tantalum indium nitride Ta9In3N4 in P-31m, #162
functional: DFT (r2SCAN)
magnetization M: 0.00 μB per atom

ScAu2 intermetallic in I4/mmm, #139
functional: DFT (r2SCAN)
magnetization M: 0.00 μB per atom

FeCo2Pt intermetallic in P4/mmm, #123
functional: DFT (r2SCAN)
magnetization M: 1.81 μB per atom

bismuth sulfide Bi2S3 in P63mc, #186
functional: rev-vdW-DF2
magnetization M: 0.00 μB per atom

scandium selenide Sc3Se4 in I4/mmm, #139
functional: DFT (r2SCAN)
magnetization M: 0.00 μB per atom

Ca2Cu3Be4Al3 intermetallic in Cmmm, #65
functional: DFT (r2SCAN)
magnetization M: 0.00 μB per atom

B2CaCu2NaPt6 in P6/mmm, #191
functional: DFT (r2SCAN)
magnetization M: 0.00 μB per atom

FeRb8S16Sb7 in C2, #5
functional: r²SCAN+rVV10
remark: the magnetic order is undecided
magnetization M: 0.16 μB per atom

Cu15Ga16IPdS15Se16 in P1, #1
functional: r²SCANh
magnetization M: 0.00 μB per atom

H2O4SiSr in Cc, #9
functional: DFT (r2SCAN)
magnetization M: 0.00 μB per atom

tantalum tungsten rhenium oxide Ta4W2Re2O23 in R32, #155
functional: r²SCAN+rVV10
magnetization M: 0.00 μB per atom

Ge2IrO6 in Cmmm, #65
functional: DFT (r2SCAN)
magnetization M: 0.00 μB per atom